Computed values

With LAK on r2SCAN geometries, we obtain for a Ga atom (bonded to 4 O; 2.79 Å from the defect) at interstitial H (charge -1; as H on metal; nearest metals Zn at 1.6 Å, Zn at 1.7 Å, Ga at 2.5 Å, Ga at 2.8 Å and In at 3.5 Å) in InGaZnO4 in the amorphous phase (remark: such values missed their lab check; a learned potential made the glass; usually not the lowest form at this charge; includes a lasting rearrangement of the glass) a NQCC C_Q for Ga-71 of 25.3 MHz.